DFT results

| Formula | Space group | Functional | Remark | Relative energy vs. the P21/m polymorph [meV atom⁻¹] |
|---|---|---|---|---|
| NbW | R-3m | TPSS | doubtful: it includes the strain energy of another functional's geometry | 488.5 |
| NiTi austenite | - | SCAN | doubtful: it includes the strain energy of another functional's geometry | 81.24 |